DFT results

Mg2ZnSi (Amm2) / r²SCAN / density 3.152 g cm⁻³ / mean nearest-neighbor separation 2.567 Å / lattice parameter a 3.985 Å / unit cell dimension b 3.929 Å / length of lattice vector c 9.559 Å / average distance from the Zn site to its 9 nearest neighbors 2.753 Å